Simulation summary

| Formula | System | Method | Remark | Result |
|---|---|---|---|---|
| TiN(111), with a full layer of O in the places of the next N, and H on one O in three, carrying the product of O-H* + Ru(EtCp)2 → O-Ru(EtCp)* + EtCpH | H2 adsorbed, 0.93 nm² cell | transition-state theory on r2SCAN+rVV10 | not checked against measurements; the precursor's own reaction is doubtful; the reference surface relaxed to a lower form | Arrhenius Ea for molecular desorption at 250 °C 0.01 eV; log10 of the pre-exponential factor for molecular desorption in s⁻¹ at 250 °C 12.6; decadic logarithm of the molecular desorption rate constant in s⁻¹ at 150 °C 12.5; decadic logarithm of the molecular desorption rate constant in s⁻¹ at 250 °C 12.5; decadic logarithm of the molecular desorption rate constant in s⁻¹ at 350 °C 12.5; decadic logarithm of the molecular desorption rate constant in s⁻¹ at 450 °C 12.5 |
| a-Al2O3 slab with 7.2 surface OH per nm² | reaction O-H* + MoO2(acac)2 → O-MoO2(acac)* + Hacac (MoO2(acac)2 = bis(acetylacetonato)dioxomolybdenum) at a full inhibitor layer of aniline (bound by aniline + OH* → C6H6N* + H2O; 4.5 per nm²), 1.11 nm² cell | optB88-vdW//r2SCAN+rVV10 | not checked against measurements; a surface atom is drawn up, over an unknown barrier; from a constrained structure, not a true saddle; one patch of a glass that a learned potential made; the slab has a lower form | transition-state level, with the zero of energy at the separated reactants 4.27 eV |
| amorphous SiO2 with 4.1 OH per nm² | reaction O-H* + Co(iPr-amd)2 → O-Co(iPr-amd)* + HiPr-amd (Co(iPr-amd)2 = bis(N,N'-diisopropylacetamidinato)cobalt) at a full inhibitor layer of (dimethylamino)trimethylsilane (bound by SiMe3(NMe2) + H* → SiC3H9* + C2H7N; 2.8 per nm²), 1.45 nm² cell, gas at 10 Pa | transition-state theory on r2SCAN+rVV10 | not checked against measurements; a higher saddle may lie on the way; from a constrained structure, not a true saddle; one patch of a glass that a learned potential made; the slab has a lower form; the true top may be higher; with estimated vibrations | log10 of the net turnover frequency in s⁻¹ at 150 °C, neglecting competing reactions -28.4; log10 of the net turnover frequency in s⁻¹ at 250 °C, neglecting competing reactions -24.3; log10 of the net turnover frequency in s⁻¹ at 350 °C, neglecting competing reactions -21.5 |
| bare W(110) | dichlorobis(cyclopentadienyl)hafnium adsorbed on a full inhibitor layer of aniline (bound by aniline → C6H6N* + ½ H2; 2.7 per nm²), 1.48 nm² cell | transition-state theory on r2SCAN+rVV10 | not checked against measurements; with estimated vibrations | Arrhenius Ea for molecular desorption at 250 °C 0.81 eV; log10 of the pre-exponential factor for molecular desorption in s⁻¹ at 250 °C 17.6; decadic logarithm of the molecular desorption rate constant in s⁻¹ at 150 °C 8.0; decadic logarithm of the molecular desorption rate constant in s⁻¹ at 250 °C 9.8; decadic logarithm of the molecular desorption rate constant in s⁻¹ at 350 °C 11.1 |
| bare Cu(111) | reaction C4H3S* + H2O → thiophene + OH* at a full inhibitor layer of thiophene (bound by thiophene → C4H3S* + ½ H2; 4.7 per nm²), 1.48 nm² cell | r2SCAN+rVV10 | the reference surface relaxed to a lower form; the surface rearranged as it relaxed | dTS(H–C) of the bond formed in the reaction 1.36 Å; O–H separation at the saddle point for the bond that breaks 1.19 Å; C-Cu interatomic distance at the TS geometry (shorter of two bonds broken in the reaction) 2.22 Å; carbon–copper distance in the transition state for the longer of the two such bonds broken in the reaction 3.18 Å; S–Cu separation at the saddle point for the bond that breaks 2.42 Å; minimum possible magnitude of the transition state's imaginary frequency 846 cm-1 |
| native oxide of molybdenum, modeled as amorphous MoO3 with 4.1 OH per nm² | reaction O-H* + Ru(EtCp)(NC4H4) → O-Ru(NC4H4)* + EtCpH (Ru(EtCp)(NC4H4) = (ethylcyclopentadienyl)(pyrrolyl)ruthenium), 1.46 nm² cell, gas at 10 Pa | transition-state theory on optB88-vdW//r2SCAN+rVV10 | r2SCAN+rVV10 missed its lab check on sticking probabilities; one patch of a glass that a learned potential made | log10 of the first-order rate constant for reaction of the adsorbed species, in s⁻¹, at 250 °C -0.7 |
| a-Ta2O5 slab with 4.7 surface OH per nm² | reaction C2H5O* + H2 → EtOH + H* at a full inhibitor layer of ethanol (bound by EtOH + OH* → C2H5O* + H2O; 4.7 per nm²), 1.27 nm² cell, gas at 10 Pa | transition-state theory on HSE06-D3(BJ)//r2SCAN+rVV10 | r2SCAN+rVV10 missed its lab check on layers' densities and losses; a higher saddle may lie on the way; an unconfirmed saddle; one patch of a glass that a learned potential made; the loss may only thin the layer; the slab has a lower form; with estimated vibrations | log10 of the net turnover frequency in s⁻¹ at 150 °C, neglecting competing reactions -14.3; log10 of the net turnover frequency in s⁻¹ at 250 °C, neglecting competing reactions -10.2; log10 of the net turnover frequency in s⁻¹ at 350 °C, neglecting competing reactions -7.6; log10 of the net turnover frequency in s⁻¹ at 450 °C, neglecting competing reactions -6.0 |
| hydroxylated monoclinic HfO2(-111), with 2.3 terminal OH and 2.3 bridging OH per nm² | MoF6 adsorbed, 1.31 nm² cell | ωB97M-V//r2SCAN+rVV10 | not checked against measurements; includes a rearrangement of the surface; the adsorbed molecule has a nearly broken bond; the reference surface relaxed to a lower form | energy change on adsorption of the intact molecule (negative if bound) -2.62 eV |
| a-Si3N4 with 4.3 F/nm² and 4.3 NH/nm² | reaction Ru(EtCp)2 → Ru(EtCp)* + EtCp* (opening one of the surface's Si-N bonds; Ru(EtCp)2 = bis(ethylcyclopentadienyl)ruthenium), 1.16 nm² cell | HSE06-D3(BJ)//r2SCAN+rVV10 | r2SCAN+rVV10 missed its lab check on barriers; its edge-sharing tetrahedra may be unusually reactive; one patch of a glass that a learned potential made; the slab has a lower form | transition-state level, with the zero of energy at the separated reactants 2.00 eV |
| hydroxylated m-ZrO2(-111) with 4.5 bridging OH/nm² | reaction O-H* + Ru(EtCp)(dmpd) → O-Ru(EtCp)* + Hdmpd (Ru(EtCp)(dmpd) = (2,4-dimethylpentadienyl)(ethylcyclopentadienyl)ruthenium), 1.33 nm² cell, gas at 10 Pa | transition-state theory on optB88-vdW//r2SCAN+rVV10 | r2SCAN+rVV10 missed its lab check on sticking probabilities | log10 of the net turnover frequency in s⁻¹ at 150 °C, neglecting competing reactions -3.7; log10 of the net turnover frequency in s⁻¹ at 250 °C, neglecting competing reactions -3.0; log10 of the net turnover frequency in s⁻¹ at 350 °C, neglecting competing reactions -2.5; log10 of the net turnover frequency in s⁻¹ at 450 °C, neglecting competing reactions -2.1 |
| w-CoO(0001) with a bridging OH density of 5.7 × 10¹⁴ cm⁻² (Co native oxide model) | reaction Ru(PhEt)(Et-chd) → Ru(PhEt)* + Et-chd (Ru(PhEt)(Et-chd) = (1-ethyl-1,4-cyclohexadiene)(ethylbenzene)ruthenium), 1.40 nm² cell, gas at 10 Pa | transition-state theory on r2SCAN+rVV10 | not checked against measurements | Ea for desorption of the gaseous product (Arrhenius, 250 °C) 0.68 eV; base-10 logarithm of the Arrhenius A factor for release of the gaseous product from the surface, in s⁻¹, at 250 °C 16.7; lg(k_des/s⁻¹) for gaseous product desorption, T = 250 °C 10.1 |
| Ru(0001) (clean surface) | bis(cyclopentadienyl)cobalt adsorbed on a full inhibitor layer of acetic acid (bound by AcOH → C2H3O2* + ½ H2; 7.6 per nm²), less one molecule per cell,, 1.57 nm² cell, gas at 10 Pa | transition-state theory on optB88-vdW//r2SCAN+rVV10 | not checked against measurements; with estimated vibrations | log10(equilibrium coverage) of the molecularly adsorbed species at 250 °C, as a fraction of sites and with reactions neglected -8.0 |
| Co(0001) (clean surface) | reaction Mo(cht)(CO)3 → C10H7MoO3* + H* (by C-H scission; Mo(cht)(CO)3 = tricarbonyl(cycloheptatriene)molybdenum), 0.84 nm² cell, gas at 10 Pa | transition-state theory on optB88-vdW//r2SCAN+rVV10 | r2SCAN+rVV10 missed its lab check on sticking probabilities; a higher saddle may lie on the way; a lower path may exist; crowded by its periodic images; other bonds change too; with estimated vibrations | activation energy of the reaction from the adsorbed state, from the local Arrhenius slope at 250 °C 1.01 eV; log10 of the first-order rate constant for reaction of the adsorbed species, in s⁻¹, at 250 °C 3.3; decadic logarithm of the reverse reaction rate constant, k in s⁻¹, at 250 °C 4.7; log10 of the reactive sticking probability at 250 °C 0.0 |
| H-terminated Si0.5Ge0.5(100)-(2×1) (one H per dimer atom) | reaction Ge-H* + MoOCl4 → Ge-MoOCl3* + HCl, 1.22 nm² cell | rev-vdW-DF2//r2SCAN+rVV10 | r2SCAN+rVV10 missed its lab check on barriers; one random arrangement of the alloy | transition-state level, with the zero of energy at the separated reactants 0.03 eV |
| bare Mo(110) | reaction MoCl5 → MoCl4* + Cl* at a full inhibitor layer of FC6H4NH2 (bound by FC6H4NH2 → C6H5NF* + ½ H2; 2.6 per nm²), 1.54 nm² cell, gas at 10 Pa | transition-state theory on rev-vdW-DF2//r2SCAN+rVV10 | not checked against measurements; from a constrained structure, not a true saddle; other bonds change too; the inhibitors move aside, over an unknown barrier; with estimated vibrations | decadic logarithm of the reverse reaction rate constant, k in s⁻¹, at 400 °C 8.4 |
| Rh(111) (clean surface) | tetrakis(dimethylamido)hafnium adsorbed on a full inhibitor layer of butanethiol (bound by BuSH → C4H9S* + ½ H2; 7.0 per nm²), less one molecule per cell,, 0.99 nm² cell | optB88-vdW//r2SCAN+rVV10 | not checked against measurements; its electronic state is in doubt; r2SCAN+rVV10's magnetism here may be an artefact; the reference layer relaxed to a lower form | energy change on adsorption of the intact molecule (negative if bound) -0.89 eV |
| amorphous TiO2 with 4.1 OH per nm² | reaction [C5H7O2]* + TiCl4 → Cl* + [C5H7O2]TiCl3* at a full inhibitor layer of acetylacetone (enol) (bound by Hacac + OH* → C5H7O2* + H2O; 2.0 per nm²), less one molecule per cell,, 1.46 nm² cell, gas at 10 Pa | transition-state theory on rev-vdW-DF2//r2SCAN+rVV10 | not checked against measurements; from a constrained structure, not a true saddle; one patch of a glass that a learned potential made; with estimated vibrations | log10 of the first-order rate constant for reaction of the adsorbed species, in s⁻¹, at 250 °C 7.2 |
| Si(100)(2×1) saturated with one NH2/H pair per dimer (all NH2 on one side of the row) | reaction Si-H* + Ru(EtCp)2 → Si-Ru(EtCp)* + EtCpH (Ru(EtCp)2 = bis(ethylcyclopentadienyl)ruthenium) at a full inhibitor layer of butanethiol (bound by BuSH + NH2* → C4H9S* + NH3; 3.4 per nm²), less one molecule per cell,, 1.18 nm² cell | r2SCAN+rVV10 | a spectator ligand has slipped on or left its metal; an unconfirmed saddle | dTS(H–C), reacting atoms 2.68 Å; dTS(Ru–Si), reacting atoms 3.37 Å; dTS(Si–H), reacting atoms 1.57 Å; minimum reacting Ru-C separation at the transition state among 5 2.12 Å; longest of the 5 reacting Ru–C distances at the transition state 2.15 Å |